Simulation summary

Task: estimate the LDA result for Pd7PtB4 (space group Cm) (remark: doubtful: it includes the strain energy of another functional's geometry).
Answer: mixing energy relative to Pd<sub>2</sub>B and Pt<sub>2</sub>B in the Pnnm structure -10.60 meV per atom